DFT results

Crystal; Space group; Case; Method; Remark; Result
a single Cu adatom on Ta(110) with Au in a quarter of its top layer; -; -; transition-state theory on r²SCAN+rVV10; "not checked against measurements; the added element's arrangement is assumed"; "rate per path of hopping in the easiest direction (25 °C) 5000 s⁻¹; rate per path of hopping in the easiest direction (100 °C) 280000 s⁻¹; rate per path of hopping in the easiest direction (250 °C) 2.7e+07 s⁻¹; rate per path of hopping in the easiest direction (400 °C) 3.4e+08 s⁻¹"
beta-Ga2O3; C2/m; C on O's site next to Hf on Ga's site, charge -1, at a 6-fold site of Ga and a 4-fold site of O, C1 symmetry, local vibrational mode: the only one, mainly a stretch of Ga-C; DFT-r2SCAN; its lab check passed, but had no case like this; isotope shift of the harmonic wavenumber (¹³C in place of ¹²C at the defect's C) -32.3 cm-1
gas-phase ion-pair formation e⁻ + HfF4(thf) → HfF3(thf)⁺ + F⁻ + e⁻; -; thf: tetrahydrofuran; PBE0-D3(BJ)//ωB97X-D3(BJ); not checked against measurements; thermochemical threshold energy at 0 K 8.95 eV
4H-SiC; P63mc; O on C's site next to a vacancy of C, 4H polytype, charge -1, spin 1/2, on the hexagonal site of C and the quasi-cubic site of C, about Cs symmetry; r²SCAN on HSE06 geometries; -; "net spin on all the C atoms 0.32 electrons; net spin on all the O atoms 0.03 electrons; net spin on all the Si atoms 0.65 electrons"
diamond cubic silicon; -; substitutional B atom neighboring a Li interstitial defect (B_Si–Li_i), in the q = 0 charge state; DFT-r2SCAN; "such values missed their lab check; one k-point can split like atoms by about 0.3 eV; the frozen core may make Si's shifts 10 to 20% too large"; "initial-state Si 2p binding-energy shift from the perfect crystal (mean over 3 atoms 2.1 Å from the defect's centre) 0.12 eV; initial-state Si 2p binding-energy shift from the perfect crystal (mean over 3 atoms 3.0 Å from the defect's centre) 0.18 eV; initial-state Si 2p binding-energy shift from the perfect crystal (one atom 3.2 Å from the defect's centre) 0.02 eV; initial-state Si 2p binding-energy shift from the perfect crystal (mean over 3 atoms 3.6 Å from the defect's centre) 0.15 eV; initial-state Si 2p binding-energy shift from the perfect crystal (one atom 4.0 Å from the defect's centre) -0.03 eV; initial-state Si 2p binding-energy shift from the perfect crystal (mean over 3 atoms 4.7 Å from the defect's centre) -0.08 eV"
a-InGaZnO4 obtained at a quenching rate of 3 K ps⁻¹; -; "O atom (neighbours Ga at 1.87 Å (which has 4 O), Zn at 1.97 Å (4 O), In at 2.07 Å (4 O); 3.95 Å from the defect) at an O vacancy holding two H (charge +1; as H2; the missing O was bonded to 1 In, 1 Ga and 1 Zn; nearest metals In at 2.1 Å, Zn at 2.4 Å, Zn at 2.9 Å, Ga at 3.0 Å and Ga at 3.2 Å)"; LAK on r²SCAN geometries; "a learned potential made the glass; it may ionize in a larger cell; this form is never the stable one in HSE06"; "net s spin on the atom (in its PAW sphere) 0.006 electrons; net p spin on the atom (in its PAW sphere) 0.060 electrons"
V_O + 2 Cl near the a-SiO2/a-InGaZnO4 interface; -; at a depth of 0.8 Å in amorphous InGaZnO4 from interface 1; HISS; "one site in one model; includes a wider rearrangement of the stack; its depth differs with its charge; the same calculation in HSE06 missed its lab check"; transition level above valence band of amorphous InGaZnO4 (+2/0) 1.58 eV
OH-functionalized amorphous SiO2 at 4.1 OH/nm²; -; etch step (*O)3Si(OH) + H3PO4(g) → (*O)2Si(OH)(OPO(OH)2) + *OH (H3PO4 breaking the Si-O back bond), surface Si with pre-reaction bonds to O of 1.59, 1.62, 1.64 and 1.65 Å, of which the 1.65 Å one breaks, lateral cell area 1.45 nm²; r²SCAN+rVV10; "one patch of a glass that a learned potential made; one site of one small amorphous model; the surface is metastable, as it has a lower form; so low a frequency is only rough"; lower bound on the transition state's imaginary frequency 95 cm-1
clean (001)-oriented C54 TiSi2 surface; -; "C atom (in C2H5; bonded to 2 H and C, and to Si of the surface) of reacted GaEt3 (split into C4H10Ga (on Si and Ti) and C2H5 (on Si and Ti)), surface coverage 0.64 nm⁻²"; RPBE ΔSCF on r²SCAN+rVV10 geometries; "not checked against measurements; the thin slab distorts; the surface is metastable, as it has a lower form; other products may be lower"; core-level C 1s binding-energy shift (relative to C bonded to 2 H, C and Ga in gaseous GaEt3, after adding the adsorbate-free surface's work function) -1.52 eV
aqueous cleavage of the Hf-N bond of Hf(NH2)3-NHHf(NH2)3 (a cluster model of a nitrogen-rich nitride of Hf) by acid hydrolysis with H3O⁺; -; reactants plus 3 explicit H2O, etchant conc. 1 M, hydrolysis route; LC-ωPBE-D3(BJ)/SMD//B3LYP-D4; "this method missed its lab check; includes the metal's uptake of water; the metal may hold too few waters; forms with a further bridge, which can be much lower, were left out"; "Gibbs energy of the reactant complex relative to the separated reactants (25 °C) -502.7 kJ/mol; Gibbs energy of the transition state relative to the separated reactants (Hf-N breaks, 25 °C) -466.8 kJ/mol; Gibbs energy of the product complex relative to the separated reactants (25 °C) -481.0 kJ/mol"
N at the Σ7 (21-30)[0001] symmetric tilt grain boundary in hcp Ru; -; most stable interstitial site, one solute atom per 0.61 nm²; DFT-r2SCAN; this method missed its lab check; segregation energy from an interstitial site in bulk Ru (negative if bound) -1.74 eV
gaseous BCl2(dmae); -; name: dichloro(2-dimethylaminoethoxy)borane; ωB97M-V without VV10//ωB97X-D3(BJ); not checked against measurements; mean static electronic polarizability 14.8 Å³
gas-phase dissociative ionization e⁻ + HfMeCl2 → HfMeCl + Cl⁺ + 2 e⁻; -; -; ωB97M-V//ωB97X-D3(BJ); not checked against measurements; thermochemical threshold energy at 0 K 18.21 eV
Si–O cleavage reaction Si(OH)3–OHf(OH)3 + F⁻ in water (hafnium silicate cluster model); -; 1 M etchant, 3 more waters treated explicitly, associative channel; ωB97M-V/SMD//B3LYP-D4; "this method missed its lab check; includes the metal's uptake of water; the metal may hold too few waters; forms with a further bridge, which can be much lower, were left out"; "Gibbs energy of the reactant complex relative to the separated reactants (25 °C) -49.0 kJ/mol; Gibbs energy of the first transition state relative to the separated reactants (Si-F forms, 25 °C) 14.1 kJ/mol; Gibbs energy of the intermediate relative to the separated reactants (adduct, 25 °C) -21.2 kJ/mol; Gibbs energy of the second transition state relative to the separated reactants (Si-O breaks, 25 °C) -2.9 kJ/mol; Gibbs energy of the product complex relative to the separated reactants (25 °C) -23.1 kJ/mol"
single gas-phase pair of neutral Ca and Rh atoms; -; different orbitals for different spins, lowest state found; scalar-relativistic r²SCAN; -; "expectation value of S² (0.6 Å apart) 0.76; expectation value of S² (0.7 Å apart) 0.75; expectation value of S² (0.8 Å apart) 0.75; expectation value of S² (0.9 Å apart) 0.75; expectation value of S² (1 Å apart) 0.75; expectation value of S² (1.1 Å apart) 0.75"
polar o-phase (Pca21) ZrO2 (001) film with 5 layers of metal ions and vacuum on both sides; -; without surface passivation, polar axis along [001], surfaces designated by the film's polarization as cut; r²SCAN+rVV10; "not checked against measurements; the film left that phase as it relaxed, and what it became depends on the search"; "excess stress per face along the cell's 5.06 Å edge (positive if tensile) -1.27 N/m; excess stress per face perpendicular to the cell's 5.06 Å edge (positive if tensile) 4.33 N/m; magnitude of the shear excess stress per face along the cell's 5.06 Å edge 3.53 N/m"
a-In–Ga–Zn–O with cation ratio In:Ga:Zn = 2:2:1; -; O atom (bonded to 2 In and 1 Ga at 1.90 to 2.11 Å), defect-free, melt-quenched sample 4; r²SCAN with semicore states; "such values missed their lab check; a learned potential made the glass"; quadrupole coupling C_Q of ¹⁷O 4.96 MHz
CH2CN(a) → CHCN(a) + H(a) on the Al-terminated (100) face of RuAl; -; -; rev-vdW-DF2; this method missed its lab check; activation barrier from the adsorbed reactant 1.50 eV
OH- and NH-terminated β-Si3N4(0001) (6.0 OH/nm², 6.0 NH/nm²); -; tetrakis(dimethylamido)molybdenum adsorbed, surface cell area 1.50 nm², p = 10 Pa; transition-state theory on HSE06-D3(BJ)//r²SCAN+rVV10; "not checked against measurements; the slab has a lower form"; log10 of the equilibrium fractional coverage by the intact molecule, ignoring reactions (250 °C) -5.2
the gas-phase reaction Hf(N(CH3)2)3Cp + cyclo[OSiH2OSiH2] → Hf(OSiH2OSiH2N(CH3)2)(N(CH3)2)2Cp; -; "second reactant: a molecular model of a siloxane ring of two Si; surface modeled: silica"; ωB97X-D3(BJ); -; "Hf-N distance (broken bond, in the product) 4.58 Å; Hf-N Mayer bond order (broken bond, in the product) 0.00; Hf-O distance (new bond in the product) 1.99 Å; Hf-O Mayer bond order (new bond in the product) 0.91; Si-N distance (new bond in the product) 1.71 Å; Si-N Mayer bond order (new bond in the product) 1.18"
amorphous In-Ga-Zn oxide (In:Ga:Zn = 4:1:1); -; "Ga atom (neighbours O at 1.82, 1.83 and 1.88 Å; nearest metal Ga at 2.98 Å; 2.65 Å from the defect) with the most spin in its sphere at an O vacancy holding one H (charge 0; as H on metal; the missing O was bonded to 3 In and 1 Ga; nearest metals In at 2.1 Å, In at 2.4 Å, Ga at 2.6 Å, In at 3.0 Å and In at 3.0 Å)"; DFT-r2SCAN; "not checked against measurements; a learned potential made the glass; this method's Ga and In couplings were 30 to 70% too small in two measured radicals; the isotropic part lacks core polarization; this form is never the stable one in HSE06"; "isotropic ⁶⁹Ga hyperfine coupling 1815 MHz; principal ⁶⁹Ga hyperfine value (smallest in size) 1739 MHz; principal ⁶⁹Ga hyperfine value (middle in size) 1741 MHz; principal ⁶⁹Ga hyperfine value (largest in size) 1966 MHz"
interstitial H in amorphous In-Ga-Zn oxide (In:Ga:Zn = 2:3:1); -; 174-atom sample no. 6; HISS + transition-state theory with r²SCAN prefactors; "a learned potential made the glass; the activation energy is too high, to judge by measurements"; "log10 of the defect's diffusivity in cm²/s (at 100 °C, Fermi level at the conduction band minimum, with trapping at charge -1) -24.3; log10 of the defect's diffusivity in cm²/s (at 200 °C, Fermi level at the conduction band minimum, with trapping at charge -1) -19.5; log10 of the defect's diffusivity in cm²/s (at 300 °C, Fermi level at the conduction band minimum, with trapping at charge -1) -16.3; log10 of the defect's diffusivity in cm²/s (at 400 °C, Fermi level at the conduction band minimum, with trapping at charge -1) -14.1"
gas-phase dissociative electron attachment e⁻ + SiH2(NMe2)2 → SiH2(NMe2)⁻ + NMe2; -; -; r²SCAN-D4//ωB97X-D3(BJ); not checked against measurements; thermochemical threshold energy at 0 K 2.62 eV
gaseous AlCl(NH2); -; name: amidochloroaluminium; B2GP-PLYP-D3(BJ)//ωB97X-D3(BJ); not checked against measurements; "vertical ionization energy 8.31 eV; adiabatic ionization energy 7.27 eV; vertical electron affinity 1.18 eV; adiabatic electron affinity 1.61 eV; anion vertical detachment energy 2.06 eV"